Calculated properties

With r²SCAN, we obtain for Cl8SrY2 [P4/mmm] a ΔH_f of -2.58 eV/atom.

Calculations on a sheet of TiS2 (+2% biaxial strain in its plane) with SevenNet-l3i5 (machine-learned potential) yield a min. optical phonon freq. at Γ (imag. as negative) of 136.7 1/cm.

With HSE06+D3, we obtain for C16H2Br2F10N4 [P-1] (at 2 GPa) a theoretical lowest direct band-gap energy E_dir of 2.760 eV and a hole effective mass m_h* harmonically averaged over directions of 2.327 m_0.

With HSE06, we obtain for Mg2SSeTe6Zn6 [Cm] (on the lattice of Cd2Zn6SeSTe6) a theoretical lowest direct band-gap energy E_dir of 2.132 eV.